When tetragonal Ga10 Pt1 Sr2 in I4/mmm, tetragonal is calculated with r²SCAN, the plasma frequency is 4.49 eV, the rms Fermi velocity is 7.35 ×10⁵ m/s, the resistivity times mean free path is 19.1 ×10⁻¹⁶ Ω m², the lowest plasma frequency is 3.00 eV, the highest plasma frequency is 5.07 eV and the resistivity times mean free path along best axis is 15.3 ×10⁻¹⁶ Ω m².

When C8H12N2O3 in P-1 is calculated with r2SCAN+rVV10, the elastic constant (C11) is 20.6 GPa, the elastic constant (C12) is 5.4 GPa, the elastic constant (C13) is 12.0 GPa, the elastic constant (C22) is 22.3 GPa, the elastic constant (C23) is 15.4 GPa and the elastic constant (C33) is 27.3 GPa.

When YBO3 in Cmcm is calculated with r2SCAN shifted to the HSE06 gap, the refractive index at long wavelengths is 1.73, the electronic permittivity is 2.99, the refractive index at 589 nm is 1.75, the birefringence at long wavelengths is 0.051, the birefringence at 589 nm is 0.053 and the Abbe number is 59.

When orthorhombic Cu1 Na1 Se2 Te1 Zr1 in Cmcm, orthorhombic is calculated with r²SCAN, the mean Bader basin volume (Na) is 10.3 Å³, the mean Bader basin volume (Cu) is 14.3 Å³, the mean Bader basin volume (Zr) is 14.0 Å³, the mean Bader basin volume (Te) is 38.4 Å³ and the mean Bader basin volume (Se) is 34.4 Å³.

We ran r2SCAN shifted to the HSE06 gap on hexagonal Dy1 N7 Si4 Sr1 in P6_3mc, hexagonal (remark: 4f levels left out) and found that its onset of direct absorption at 1 per μm is 4.72 eV, its calculated onset above band gap is 0.56 eV, its onset of direct absorption at 10 per μm is 5.32 eV, its direct absorption at 589 nm is 0.00 per μm and its efficiency of an ideal solar cell 0.5 μm thick by direct absorption is 0.0 %.

We ran r²SCAN on triclinic Ba7 O15 Ta3 in P1, triclinic and found that its elastic constant (C44) is 28.2 GPa, its elastic constant (C55) is 29.0 GPa, its elastic constant (C66) is 19.9 GPa, its elastic constant (C14) is 1.9 GPa, its elastic constant (C15) is -5.0 GPa and its elastic constant (C16) is -1.1 GPa.

When CdSb6S8I4 in P-1 is calculated with r2SCAN+rVV10, the mean Bader basin volume (Cd) is 17.2 Å³, the mean Bader basin volume (Sb) is 22.6 Å³, the mean Bader basin volume (S) is 27.5 Å³ and the mean Bader basin volume (I) is 43.4 Å³.

When monoclinic C3 Nb2 Sc4 Si3 in C2/c, monoclinic is calculated with r²SCAN, the band centre from the Fermi level (filled shells, C 2p) is -3.05 eV.